Calculated properties

With LDA, we obtain for a neutral silicon vacancy (next to 1 C) in GeSiCSn (P3m1) (32-atom simulation cell) (remark: doubtful) a net spin magnetic moment per cell of 0.122 μ_B and a maximum local spin moment of 0.243 μ_B. Calculations on Sn substituting for As (site 1 of 2) in Al5P3As2 (R3m) (1 in 8) with r2SCAN (remark: doubtful: the moment doesn't fit the electron count, so bands are partly filled on this k-mesh) yield a net spin magnetic moment per cell of 0.556 μ_B and a maximum local spin moment of 0.081 μ_B. With WC, we obtain for a neutral Al vacancy (site 1 of 3) in InAl3O6 (R3) (40-atom cell) a net spin magnetic moment per cell of 3 μ_B and a maximum local spin moment of 0.422 μ_B. Calculations on a neutral carbon vacancy (site 4 of 6) in ordered Sn₀.₅Si₀.₅C (P3m1) (36-atom simulation cell) with PBE yield a net spin magnetic moment per cell of 0.074 μ_B and a maximum local spin moment of 0.005 μ_B. Calculations on a neutral magnesium vacancy (site 2 of 2) in Mg₂GeSiN₄ (P2₁) (32-atom simulation cell) with PBE yield a net spin magnetic moment per cell of 2.001 μ_B and a maximum local spin moment of 0.269 μ_B. With PBEsol, we obtain for F substituting for O (6-fold site) in hexagonal La2O3 (P-3m1) (under -1% of biaxial strain in the (0001) plane, 11.1% F) (remark: doubtful) a net spin magnetic moment per cell of 0.130 μ_B and a maximum local spin moment of 0.004 μ_B. Calculations on a substitutional germanium impurity at the gallium site in InGaSeTe (P6̄m2) (1 in every 8, with -0.5% equibiaxial strain parallel to (0001) in the ordered crystal's frame) with PBEsol+D3 (remark: doubtful: the moment doesn't fit the electron count, so bands are partly filled on this k-mesh) yield a net spin magnetic moment per cell of 0.609 μ_B and a maximum local spin moment of 0.128 μ_B. Calculations on a substitutional antimony impurity at the tellurium site in wurtzite magnesium telluride (1/18 substitution) with WC yield a net spin magnetic moment per cell of 1 μ_B and a maximum local spin moment of 0.472 μ_B. Calculations on a neutral O vacancy (site 2 of 3) in Ba3Zr2O7 (I4/mmm) (24-atom cell) with PBE yield a net spin magnetic moment per cell of 0.089 μ_B and a maximum local spin moment of 0.007 μ_B. With PBEsol+D3(BJ), we obtain for a neutral gallium vacancy (next to 4 As) in Ga₂AlAs₂Sb (Imm2) (30-atom simulation cell) (remark: doubtful) a net spin magnetic moment per cell of 0.000 μ_B and a maximum local spin moment of 0.000 μ_B. With r2SCAN, we obtain for a neutral oxygen vacancy (site 2 of 2) in Sr₂CrO₄Cl (Pbcm) (32-atom simulation cell) a net spin magnetic moment per cell of 6 μ_B. Calculations on a substitutional nitrogen impurity at the sulfur site (site 1 of 3) in Sn₂PtS₆ (P3̄m1) (1/24 substitution) with LDA (remark: doubtful) yield a net spin magnetic moment per cell of 1 μ_B. Calculations on a neutral hafnium vacancy in rutile hafnium dioxide (24-atom simulation cell) with LDA yield a net spin magnetic moment per cell of 3.97 μ_B and a maximum local spin moment of 0.599 μ_B. With PBEsol, we obtain for a neutral carbon vacancy in α-cristobalite-like carbon dioxide (24-atom simulation cell) a net spin magnetic moment per cell of 3.999 μ_B and a maximum local spin moment of 0.483 μ_B. With r2SCAN+rVV10, we obtain for a neutral indium vacancy in InGa₂AlO₆ (R3) (40-atom simulation cell) a net spin magnetic moment per cell of 3 μ_B and a maximum local spin moment of 0.504 μ_B. With PBE+D3(BJ), we obtain for a substitutional indium impurity at the silicon site (site 2 of 2) in ordered Si₂.₅Ge₀.₅N₄ (I4̄) (dopant: In, 10%) a net spin magnetic moment per cell of 0.999 μ_B and a maximum local spin moment of 0.082 μ_B. With PBE, we obtain for a substitutional carbon impurity at the nitrogen site (site 3 of 5) in B₆N₅P (Cm) (1/15 substitution) (remark: doubtful) a net spin magnetic moment per cell of 0.247 μ_B and a maximum local spin moment of 0.027 μ_B. With PBE+D3(BJ), we obtain for a substitutional copper impurity at the zinc site in MgZnSiO₄ (Imma) (1/4 substitution) a net spin magnetic moment per cell of 1 μ_B and a maximum local spin moment of 0.734 μ_B. Calculations on a neutral interstitial hydrogen atom in SiC₇ (P4̄2m) ((001)-oriented, in-plane biaxial strain of +0.8%, supercell size 32 atoms) with mBJ yield a net spin magnetic moment per cell of 1 μ_B and a maximum local spin moment of 0.399 μ_B. With RPBE, we obtain for Pb substituting for La in AuLaO2 (P63/mmc) (1 in 8) (remark: doubtful: the moment doesn't fit the electron count, so bands are partly filled on this k-mesh) a net spin magnetic moment per cell of 0.772 μ_B and a maximum local spin moment of 0.111 μ_B. With PBEsol, we obtain for a substitutional nitrogen impurity at the oxygen site (next to 2 Ta) in K₂TaSbO₆ (P4/mmm) (dopant: N, 8.33%) a net spin magnetic moment per cell of 1 μ_B and a maximum local spin moment of 0.532 μ_B. With SCAN, we obtain for a neutral zinc vacancy in Mg₂ZnO₃ (Immm) (+1.5% biaxial strain in the (001) plane (cubic {110}), 30-atom supercell) a net spin magnetic moment per cell of 2 μ_B and a maximum local spin moment of 0.185 μ_B. With PBEsol, we obtain for a substitutional bromine impurity at the sulfur site in Y₂SSe₂ (P6̄m2) (1 in every 7, with -1% equibiaxial strain parallel to (0001) in the ordered crystal's frame) (remark: doubtful: the moment doesn't fit the electron count, so bands are partly filled on this k-mesh) a net spin magnetic moment per cell of 0.503 μ_B and a maximum local spin moment of 0.048 μ_B. With PBEsol+U, we obtain for a substitutional tin impurity at the indium site in AgZn₂InSe₄ (P1) (1/4 substitution) (remark: doubtful) a net spin magnetic moment per cell of 0.499 μ_B and a maximum local spin moment of 0.085 μ_B.